{"compound": "non-crystalline Ga-Zn oxide of metal composition Ga:Zn = 2:1", "system": "Ga atom (with a share of the trapped electrons; neighbours O at 1.91, 1.93 and 1.94 Å; nearest metal Ga at 2.65 Å; 1.49 Å from the defect) at an O vacancy (charge 0; the missing O was bonded to 2 Ga and 1 Zn; nearest metals Ga at 1.4 Å, Ga at 1.5 Å, Zn at 2.1 Å, Zn at 3.1 Å and Ga at 3.1 Å)", "method": "LAK ΔSCF on r2SCAN geometries", "remark": "not checked against measurements; a learned potential made the glass", "core-level Ga 2p binding-energy shift (relative to its element's mean in the defect-free film) [eV]": -0.03}
{"compound": "amorphous mixed oxide of indium, gallium and zinc in the atomic proportions 1:1:2", "system": "Ga atom (with a share of the trapped electrons; neighbours O at 1.84, 1.89 and 1.93 Å; nearest metal Ga at 2.44 Å; 1.74 Å from the defect) at an O vacancy holding one H (charge -1; as H on metal; the missing O was bonded to 2 Ga and 1 Zn; nearest metals Ga at 1.5 Å, Ga at 1.7 Å, Zn at 2.1 Å, Zn at 3.2 Å and Zn at 3.4 Å)", "method": "LAK ΔSCF on r2SCAN geometries", "remark": "not checked against measurements; a learned potential made the glass; metals trap two of the electrons, and in HSE06 such forms are almost never as stable as charge +1; without the cell's charged background, about 0.2 eV higher per unit of positive charge", "core-level Ga 2p binding-energy shift (relative to its element's mean in the defect-free film) [eV]": -0.81}
{"compound": "amorphous In-Ga oxide (In:Ga = 1:2)", "system": "Ga atom (neighbours O at 1.81, 1.88 and 1.94 Å; H at 1.53 Å; nearest metal Ga at 3.04 Å; 1.53 Å from the defect) at an O vacancy holding two H (charge 0; as two H on metals; the missing O was bonded to 2 Ga; nearest metals Ga at 1.7 Å, Ga at 1.9 Å, Ga at 2.6 Å, In at 3.4 Å and In at 3.5 Å)", "method": "HSE06 ΔSCF on r2SCAN geometries", "remark": "not checked against measurements; a learned potential made the glass; includes a lasting rearrangement of the glass", "core-level Ga 2p binding-energy shift (relative to its element's mean in the defect-free film) [eV]": 0.04}
{"compound": "non-crystalline Ga-Zn oxide of metal composition Ga:Zn = 5:1", "system": "Ga atom (with a share of the trapped electrons; neighbours O at 1.86, 1.88 and 1.90 Å; nearest metal Ga at 2.40 Å; 2.78 Å from the defect) at interstitial H (charge -1; as a hydroxyl; nearest metals Ga at 2.5 Å, Ga at 2.8 Å, Ga at 2.8 Å, Ga at 2.8 Å and Zn at 3.2 Å)", "method": "r2SCAN ΔSCF", "remark": "not checked against measurements; a learned potential made the glass; metals trap two of the electrons; without the cell's charged background, about 0.2 eV higher per unit of positive charge", "core-level Ga 2p binding-energy shift (relative to its element's mean in the defect-free film) [eV]": -0.66}
{"compound": "gallium(III) nitride", "system": "P_N–S_N, charge +1, atom: Ga with 2 N at 1.89 Å, 1 P at 2.18 Å and 1 S at 2.25 Å, 2.2 Å from the defect", "method": "PBEsol ΔSCF on r2SCAN geometries", "remark": "such values missed their lab check, which had only other elements", "core-level Ga 2p binding-energy shift (relative to the perfect crystal) [eV]": 0.54}
{"compound": "non-crystalline Ga-Zn oxide of metal composition Ga:Zn = 1:1", "system": "Ga atom (with a share of the trapped electrons; neighbours O at 1.88, 1.90 and 1.91 Å; nearest metal Ga at 2.41 Å; 4.21 Å from the defect) at interstitial H (charge -1; as a hydroxyl; nearest metals Zn at 2.2 Å, Zn at 2.5 Å, Ga at 2.7 Å, Ga at 2.8 Å and Ga at 3.0 Å)", "method": "LAK ΔSCF on r2SCAN geometries", "remark": "not checked against measurements; a learned potential made the glass; metals trap two of the electrons; without the cell's charged background, about 0.2 eV higher per unit of positive charge", "core-level Ga 2p binding-energy shift (relative to its element's mean in the defect-free film) [eV]": -0.82}
{"compound": "amorphous In-Ga oxide (In:Ga = 2:1)", "system": "Ga atom (with a share of the trapped electrons; neighbours O at 1.87, 1.92 and 1.92 Å; nearest metal In at 2.72 Å; 1.68 Å from the defect) at an O vacancy (charge 0; the missing O was bonded to 2 In and 1 Ga; nearest metals Ga at 1.7 Å, In at 1.9 Å, In at 2.4 Å, In at 3.0 Å and Ga at 3.1 Å)", "method": "r2SCAN ΔSCF", "remark": "not checked against measurements; a learned potential made the glass", "core-level Ga 2p binding-energy shift (relative to its element's mean in the defect-free film) [eV]": -0.42}
{"compound": "non-crystalline In-Ga oxide of metal composition In:Ga = 1:5", "system": "Ga atom (with a share of the trapped electrons; neighbours O at 1.96, 1.97, 2.00 and 2.05 Å; nearest metal Ga at 2.50 Å; 1.79 Å from the defect) at an O vacancy (charge 0; the missing O was bonded to 3 Ga; nearest metals Ga at 1.4 Å, Ga at 1.8 Å, Ga at 2.2 Å, Ga at 3.4 Å and Ga at 3.4 Å)", "method": "LAK ΔSCF on r2SCAN geometries", "remark": "not checked against measurements; a learned potential made the glass", "core-level Ga 2p binding-energy shift (relative to its element's mean in the defect-free film) [eV]": -0.42}
{"compound": "SiO2/GaN system (polar GaN orientations)", "system": "Ga atom (bonded to 3 N at 1.91 to 1.93 Å and 1 Cl at 2.46 Å; bonded to the added Cl; 0.8 Å into the GaN from the interface at the Ga face (0001) of GaN) at a Ga dangling bond (backed by three N) with added Cl (charge 0; 0.1 Å into the amorphous SiO2 from the interface at the Ga face (0001) of GaN) in a stack", "method": "r2SCAN ΔSCF on HSE06 geometries", "remark": "atoms' shifts narrowly missed their lab check; one small model of the interface", "core-level Ga 2p binding-energy shift (relative to the same atom without the defect) [eV]": 1.19}
{"compound": "amorphous In-Ga-Zn oxide (In:Ga:Zn = 2:3:1)", "system": "Ga atom (with a share of the trapped electrons; neighbours O at 1.87, 1.92 and 1.96 Å; nearest metal In at 3.07 Å; 1.59 Å from the defect) at an O vacancy (charge 0; the missing O was bonded to 2 In and 2 Ga; nearest metals Ga at 1.6 Å, In at 2.0 Å, In at 2.2 Å, Ga at 2.2 Å and Zn at 3.5 Å)", "method": "LAK ΔSCF on r2SCAN geometries", "remark": "not checked against measurements; a learned potential made the glass", "core-level Ga 2p binding-energy shift (relative to its element's mean in the defect-free film) [eV]": 0.00}
{"compound": "a-Al2O3 on a-In3GaZn2O8", "system": "Ga atom (bonded to 5 O at 1.84 to 2.11 Å; 3.0 Å from the defect's centre; at the interface) at an O vacancy with added N (charge +3; spin moment 2 μB; 1.1 Å into the amorphous In3GaZn2O8 from the interface) in a stack", "method": "PBEsol ΔSCF on HSE06 geometries", "remark": "atoms' shifts narrowly missed their lab check; one small model of the interface; the mean of any spin-split line; includes a wider rearrangement of the stack; atoms move off their sites", "core-level Ga 2p binding-energy shift (relative to the mean line inside the amorphous In3GaZn2O8 without the defect) [eV]": 1.04}
{"compound": "amorphous In-Ga-Zn oxide (In:Ga:Zn = 1:3:2)", "system": "Ga atom (with a share of the trapped electrons; neighbours O at 1.89, 1.89 and 1.91 Å; nearest metal Ga at 2.38 Å; 1.74 Å from the defect) at an O vacancy holding one H (charge -1; as H on metal; the missing O was bonded to 2 Ga and 1 Zn; nearest metals Ga at 1.5 Å, Ga at 1.7 Å, Zn at 2.3 Å, Ga at 3.2 Å and Ga at 3.3 Å)", "method": "r2SCAN ΔSCF", "remark": "not checked against measurements; a learned potential made the glass; metals trap two of the electrons, and in HSE06 such forms are almost never as stable as charge +1; without the cell's charged background, about 0.2 eV higher per unit of positive charge", "core-level Ga 2p binding-energy shift (relative to its element's mean in the defect-free film) [eV]": -0.45}